DFT results

According to HSEsol, B2 RhAl (-2% equibiaxial strain in (110)) has a calculated E_g of 0.00 eV.
At the HSE06 level, ScPt2Ni [I4/mmm] shows a calculated E_g of 0.00 eV.
At the r2SCAN+SOC level, ScCr2Si2 [I4/mmm] (on the lattice of SmCr2Si2) shows a calculated E_g of 0.00 eV.
At the PBEsol+DMFT level, ordered W0.25Mo0.75SSe0.5Te0.5 [P3m1] (4% unlike-species pairs, P3m1 ordering) shows a calculated E_g of 0.00 eV.
At the evGW0@r2SCAN level, MgSc2SiS6 [R-3] shows a calculated E_g of 3.02 eV.
According to HSE06, ordered Na0.5Li0.5TaO3 [R3] (100% unlike-species pairs, R3 ordering) has a calculated E_g of 5.00 eV.
At the TASK level, Sn2Mn3S3Se2 [R3m] shows a calculated E_g of 0.00 eV.
According to PBEsol, Ru4Pd4Ni [I4/mmm] (+1% axial strain in the [001] direction) has a calculated E_g of 0.00 eV.